DFT results

formula  space group  system  theory  result
BP3N6  P63/m  -  r²SCAN  formation energy from the elements -0.24 eV/atom
SrInGaO4  I-4  -  a calculation of effective masses (r²SCAN on HSE06's structure, without spin-orbit coupling)  average effective mass of holes 1.67 m_e; electron density-of-states effective mass 0.37 m_e; electron effective mass in the lightest direction 0.36 m_e; electron effective mass in the heaviest direction 0.39 m_e; vertical energy gap from the conduction band edge to the next band up 3.65 eV; DOS effective mass md* for holes 1.82 m_e
cristobalite-type phosphorus oxynitride  I212121  -  a calculation of effective masses (r²SCAN on HSE06's structure, without spin-orbit coupling)  average effective mass of holes 2.34 m_e; electron density-of-states effective mass 0.87 m_e; electron effective mass in the lightest direction 0.69 m_e; electron effective mass in the heaviest direction 0.88 m_e; vertical energy gap from the conduction band edge to the next band up 0.18 eV; DOS effective mass md* for holes 2.34 m_e
rhombohedral Re4Tc  R-3m  wavelength: 633, thickness: 10  r²SCAN, from the optical spectrum  free-carrier plasma energy 6.38 eV
tetragonal sodium hydrogen difluoride (NaHF2)  I4/mcm  -  HSE06  calculated Eg 9.46 eV
cubic perovskite RbMgF3  Pm-3m  -  r²SCAN, of the electrons alone, at long wavelengths  real part of the refractive index 1.464; linear birefringence 0.000
rhombohedral AgPbBr3  R3c  -  r²SCAN+rVV10  minimum optical phonon frequency at q = 0 35 cm-1; top of the phonon spectrum at Γ with the LO–TO correction applied 145 cm-1; mean infrared-active phonon frequency 68 cm-1
rhombohedral Li4MgP2  R3m  -  r²SCAN  magnetic moment per atom 0.00 μB per atom